With r2SCAN, we obtain for Pm(SO4)F (space group Pnma) a me* along c of 1.1 mₑ, a me* along a of 1.4 mₑ and a conduction-band effective mass along b of 2.1 mₑ.
Calculations on Hf6Cu7Zn16 (space group Fm-3m) with r2SCAN yield a mean Bader basin volume V_Bader of Hf of 16.2 Å^3, a mean Bader basin volume V_Bader of Cu of 14.0 Å^3 and a mean Bader basin volume V_Bader of Zn of 14.3 Å^3.
With r2SCAN, we obtain for EuMnOSe (space group Cmc21) a magnetization M of 0.00 μ_B/atom.
Calculations on HoAl3(BO3)4 (space group R32) with r2SCAN yield a mean Bader basin volume V_Bader of Ho of 13.0 Å^3, a mean Bader basin volume V_Bader of Al of 3.2 Å^3, a mean Bader basin volume V_Bader of B of 1.4 Å^3 and a mean Bader basin volume V_Bader of O of 12.6 Å^3.
Calculations on Li4La3Ge4 (space group Immm) with r2SCAN (remark: metallic, and in good metals electrons carry most of the heat) yield a bulk/shear modulus ratio of 1.37, a speed of longitudinal sound waves of 4.67 km s⁻¹, a transverse elastic wave velocity vt of 2.84 km s⁻¹, a vm of 3.14 km s⁻¹, a Debye temperature θD of 336 K and a lower limit of lattice thermal conductivity of 0.75 W/(m K).
Calculations on Ru2PtGa3 (space group Cmmm) with r2SCAN yield a Ru 4d partial density of states at the Fermi level per eV per Ru atom of 0.35, a Pt 5d partial density of states at the Fermi level per eV per Pt atom of 0.11, a Ga 4s partial density of states at the Fermi level per eV per Ga atom of 0.027 and a Ga 4p partial density of states at the Fermi level per eV per Ga atom of 0.083.
With r2SCAN, we obtain for Cu4Ge (copper germanide) (space group I4/m) a formation enthalpy of 0.02 eV per atom.
With r2SCAN+rVV10, we obtain for Cs2TlP (space group Imm2) a hole effective mass along c of 0.68 mₑ, a hole effective mass along the a axis of 2.4 mₑ and a hole effective mass along b of 48 mₑ.
Calculations on BaLaCoO4 (barium lanthanum cobalt oxide) (space group Cm) with r2SCAN+U yield an EFG Vzz (Ba) of -1.37 ×10²¹ V/m², a ηQ(Ba) of 0.62, a magnitude of the Ba quadrupole coupling constant of 7.81 MHz, a highest nuclear quadrupole resonance frequency of barium of 4.15 MHz, an EFG Vzz (La) of -10.6 ×10²¹ V/m² and a ηQ(La) of 0.09.
With r2SCAN, we obtain for BaInGa (space group P-6m2) an imaginary part of the interband dielectric function at 0.5 eV of 21, an imaginary part of the interband dielectric function at 0.75 eV of 19, an imaginary part of the interband dielectric function at 1 eV of 16, an imaginary part of the interband dielectric function at 1.25 eV of 29, an imaginary part of the interband dielectric function at 1.5 eV of 18 and an imaginary part of the interband dielectric function at 2 eV of 6.0.
Calculations on LaRu2SnP (lanthanum ruthenium tin phosphide) (space group P4/nmm) with r2SCAN yield a mean atomic volume of 18.8 Å³ per atom.
Calculations on Nb13Au3 (space group Amm2) with r2SCAN yield a Nb 4d electron count per atom (filled states) of 4.3, a niobium 4d band centre (filled states only, Fermi level at zero) of -1.91 eV, an Au 5d electron count per atom (filled states) of 9.5 and a gold 5d band centre (filled states only, Fermi level at zero) of -5.42 eV.